DFT results

GGA-PBEsol gives HfN₃TiZr (I4mm) (+2.25% biaxial strain in the (100) plane) a density of states N(E) averaged over approximately EF ± 0.2 eV of 0.352 states/eV per atom, a strain energy per atom of 16.91 meV/atom and a mean biaxial stress (tension positive) of 10.86 GPa.
PBE+D3(BJ) predicts that Cd2SSe (R-3m) (remark: doubtful) has a density of states N(E) averaged over approximately EF ± 0.2 eV of 0.110 states/eV per atom.
GGA-PBEsol gives NbSi₂Ti (P4/mmm) a density of states N(E) averaged over approximately EF ± 0.2 eV of 0.634 states/eV per atom and an average Fermi velocity of 3.736 10⁵ m/s.
LDA gives ordered Ge₁.₅Si₀.₅C (P3m1) (at 0.5 GPa) a density of states N(E) averaged over approximately EF ± 0.2 eV of 0.290 states/eV per atom.